Simulation summary

Formula & Space group & Functional & Result \\
\hline
KPdPS$_4$ & P4$_2$/mnm & r2SCAN + SOC & valence spin splitting 0.00 meV; valence spin splitting coefficient α 0.00 eV Å; conduction spin splitting 0.00 meV; conduction spin splitting coefficient α 0.00 eV Å \\
Ca$_2$MgGe$_2$ & P4/mbm & r2SCAN & nearest neighbours (Ge–Ge) 2.55 Å; nearest neighbours (Mg–Ge) 2.88 Å; nearest neighbours (Ca–Ge) 3.09 Å \\
C$_{10}$H$_{12}$Br$_2$CuN$_4$O$_2$ & P$\bar{1}$ & r2SCAN+rVV10 & energy above hull 281 meV/atom; cohesive energy 4.60 eV/atom; density 2.29 g/cm³ \\
Sc4Al3Si & Pmm2 & r2SCAN & absorption of a small sphere in water (400 to 700 nm) 21 μm²/μm³; absorption of a small sphere in water (700 to 1350 nm) 7.7 μm²/μm³ \\